Within vdW-DF-cx, D022 NbAl3 (I4/mmm) is found to have a formation enthalpy of -0.41 eV atom⁻¹.

Within PET-OMat-S (machine-learned potential), wurtzite CdSe (P63mc) (+2% uniaxial strain along [0001], other dimensions held) is found to have a wavenumber of the lowest-lying optical phonon at the Brillouin zone centre (negative if imaginary) of 38.65 1/cm.

Within PBEsol, Fe4Ni (Fmmm) ((001) biaxial strain, ε = -1%) is found to have a density of electronic states g(E) within roughly 0.2 eV on either side of the Fermi level of 1.074 states/eV per atom, a spin polarization around the Fermi energy of 10.32 %, a maximum spin magnetic moment on a single atom of 2.291 μ_B, an elastic strain energy of 2.665 meV atom⁻¹ and a mean in-plane stress (negative in compression) of -3.897 GPa.

Within PBE, TiS (R-3m) is found to have a unit cell dimension a of 3.446 Å, a lattice parameter c of 26.68 Å, a ρ_calc of 4.354 g/cm³, a mean nearest-neighbour distance of 2.435 Å and a shortest Ti nearest-neighbor distance of 2.372 Å. In the lab, it shows a = 3.417, c = 26.4 Å (high-temperature form, NiAs superlattice). In the lab, TiS (rhombohedral, high temperature form) shows a density of 4.5 g/cm³.

Pt3NiTi2Si2 (Pm) was studied in r2SCAN, where its density of electronic states g(E) within roughly 0.2 eV on either side of the Fermi level equals 0.623 states/eV per atom.

Within GFN1-xTB (tight binding), NaMo6Se8 (R-3) (at 2 GPa) is found to have a density of electronic states g(E) within roughly 0.4 eV on either side of the Fermi level of 0.841 states/eV per atom.

Within PBEsol, cubic CaSnO3 is found to have a wavenumber of the lowest-lying optical phonon at the Brillouin zone centre (negative if imaginary) of -140.7 1/cm.

ordered TiCl1.5I1.5 (Amm2) (-0.5% uniaxial deformation along [100]) was studied in PBE+D3(BJ), where its total magnetic moment per atom equals 0.04 μB per atom.

Within PET-OMat-S (machine-learned potential), Co6Mn (P-3m1) is found to have an average volume per atom of 10.7 Å^3/atom.

Fe3PtNi4 (R-3m) was studied in EAM (force field), where its wavenumber of the lowest-lying optical phonon at the Brillouin zone centre (negative if imaginary) equals 97.08 1/cm.

Within PBEsol, Pr2CuO4 (I4/mmm) (-2% uniaxial deformation along [100]) is found to have a total magnetic moment per atom of 0.50 μB per atom.

RbCaScN2 (P-4m2) was studied in MACE-MPA-0 (machine-learned potential) (remark: without LO-TO splitting), where its highest optical phonon frequency at Γ equals 499 1/cm.